DFT results

According to TASK, a regular O atom (as a self-trapping site) near the interface of amorphous HfO2 on amorphous SiO2 (1.1 Å into the amorphous HfO2 from interface 1, at a site bonded to 2 Hf) (remark: one site in one model; shallow levels aren't counted) has a stable charge q between the valence and conduction band edges of a-HfO2 of 0.00 e.